Computed values

formula; space group; functional; E_f [eV per atom]
tetragonal CoPt4Be3; I4/mmm; DFT-r2SCAN; -0.5
monoclinic Fe2SBr2; C2/m; DFT-r2SCAN; -0.6
Pd4Hg4CdTe; P-4m2; r2SCAN+rVV10; -0.2
La2PdIrO6; Pnma; DFT-r2SCAN; -2.2